{"compound": "TaV2Ru", "space_group": "F-43m, no. 216", "method": "HSE06", "theoretical VBM–CBM gap [eV]": 0.00}
{"compound": "Cu2Bi5O12", "space_group": "C2/m, no. 12", "system": "Vac_O[0] center (next to 1 Bi and 2 Cu), vs. pure elements, 38 atoms/cell", "method": "HSE06", "remark": "doubtful: it includes the strain energy of another functional's geometry", "defect formation energy [eV]": -0.60}